First-principles data

Q: What does PBEsol give for Br at the Te position in PtSeTe (P3m1, no. 156) (substituted fraction x = 1/9)?
A: The electronic DOS in a window of about ±0.4 eV centered on the Fermi energy is 0.368 states/eV per atom.

Q: What does PBEsol give for a neutral Co vacancy defect in Co₃NiSi₈ (Pm3̄m, no. 221) (calculated in a cell of 24 atoms)?
A: The electronic DOS in a window of about ±0.4 eV centered on the Fermi energy is 0.273 states/eV per atom.

Task: estimate the LDA result for vanadium at the Mo position (site 2 of 2) in δ-molybdenum mononitride (P6₃mc, no. 186) (substituted fraction x = 1/16).
Answer: electronic DOS in a window of about ±0.4 eV centered on the Fermi energy 0.419 states/eV per atom

Q: What does r²SCAN give for WTaGe₂Si₂ (F222, no. 22)?
A: The electronic DOS in a window of about ±0.4 eV centered on the Fermi energy is 0.342 states/eV per atom.

Task: estimate the r²SCAN result for Cl at the C position in rock-salt niobium monocarbide (doped with 25% chlorine).
Answer: electronic DOS in a window of about ±0.4 eV centered on the Fermi energy 0.333 states/eV per atom

Q: What does PBE give for PdS₂ (palladium disulfide) (Pbca, no. 61)?
A: The electronic DOS in a window of about ±0.4 eV centered on the Fermi energy is 0.131 states/eV per atom.

Q: What does WC give for Fe3Co2Pt (P2/m)?
A: The electronic DOS in a window of about ±0.4 eV centered on the Fermi energy is 0.879 states/eV per atom, the spin polarization near the Fermi level is -58.20 % and the maximum local spin moment is 2.807 Bohr magnetons.

Task: estimate the AM05 result for Cu at the Mg position in MgSnSb₂ (R3m, no. 160) (doped with 14.3% copper).
Answer: electronic DOS in a window of about ±0.4 eV centered on the Fermi energy 0.263 states/eV per atom

Task: estimate the rSCAN result for a neutral Li-on-Mg antisite in Li2Mg (Cmcm) (36-atom cell).
Answer: electronic DOS in a window of about ±0.4 eV centered on the Fermi energy 0.461 states/eV per atom

Q: What does PBEsol+D3(BJ) give for ordered SnS₀.₅Te₁.₅ (P2/m, no. 10)?
A: The electronic DOS in a window of about ±0.4 eV centered on the Fermi energy is 0.502 states/eV per atom.

Q: What does LDA give for Ge₂SbGaTe₅ (P3m1, no. 156)?
A: The electronic DOS in a window of about ±0.4 eV centered on the Fermi energy is 0.400 states/eV per atom.

Q: What does PBE give for Au at the Pt position in C15 CaPt₂ (doped with 25% gold)?
A: The electronic DOS in a window of about ±0.4 eV centered on the Fermi energy is 0.521 states/eV per atom.

Task: estimate the SCAN result for AlB2-type vanadium diboride (P6/mmm, no. 191).
Answer: electronic DOS in a window of about ±0.4 eV centered on the Fermi energy 0.370 states/eV per atom

Q: What does rev-vdW-DF2 give for As substituting for S in 2H-TaS2 (P63/mmc) (1 in 16)?
A: The electronic DOS in a window of about ±0.4 eV centered on the Fermi energy is 0.647 states/eV per atom.

Task: estimate the SCAN result for In₄As₃N (P4̄3m, no. 215).
Answer: electronic DOS in a window of about ±0.4 eV centered on the Fermi energy 0.104 states/eV per atom

Q: What does WC give for ordered Ti₀.₅Hf₀.₅GeSi (F222, no. 22)?
A: The electronic DOS in a window of about ±0.4 eV centered on the Fermi energy is 0.342 states/eV per atom.

Task: estimate the PBE result for P at the C position (site 1 of 3) in a sheet of PbSi₃C₃Sn (doped with 8.33% phosphorus).
Answer: electronic DOS in a window of about ±0.4 eV centered on the Fermi energy 0.157 states/eV per atom

Q: What does r²SCAN give for Nb4AlC3 (P63/mmc)?
A: The electronic DOS in a window of about ±0.4 eV centered on the Fermi energy is 0.288 states/eV per atom.

Task: estimate the PBE result for In substituting for Al (next to 11 Al and 4 Pt) in PtCuAl4 (Cmme) (1 in 24).
Answer: electronic DOS in a window of about ±0.4 eV centered on the Fermi energy 0.380 states/eV per atom

Task: estimate the PBE result for a neutral Li vacancy (next to 1 Cd, 6 Li and 7 Mg) in Li4Mg3Cd (R-3m) (32-atom cell).
Answer: electronic DOS in a window of about ±0.4 eV centered on the Fermi energy 0.372 states/eV per atom

Q: What does LDA give for ordered Sn₀.₅Ge₀.₅Se₂ (P3̄m1, no. 164)?
A: The electronic DOS in a window of about ±0.4 eV centered on the Fermi energy is 0.284 states/eV per atom.

Task: estimate the PBE result for a neutral Si vacancy defect (next to 4 Co, 2 Ni and 2 Si) in CoNiSi₂ (Pmc2₁, no. 26) (calculated in a cell of 32 atoms).
Answer: electronic DOS in a window of about ±0.4 eV centered on the Fermi energy 0.437 states/eV per atom

Task: estimate the PBEsol result for CoPtNi₂Si₄ (P2₁/m, no. 11).
Answer: electronic DOS in a window of about ±0.4 eV centered on the Fermi energy 0.288 states/eV per atom

Task: estimate the PBEsol result for a neutral N interstitial in delta′-niobium nitride (calculated in a cell of 36 atoms).
Answer: electronic DOS in a window of about ±0.4 eV centered on the Fermi energy 0.206 states/eV per atom